Computed values

monoclinic hafnium vanadium tin sulfide HfVSnS6 (#8) by rev-vdW-DF2 → cell volume per atom 21 Å^3/atom
rhombohedral cadmium zirconate (CdZrO3) (#148) by r²SCAN (remark: doubtful) → harmonic mean of the directional hole effective masses 1.752 m_0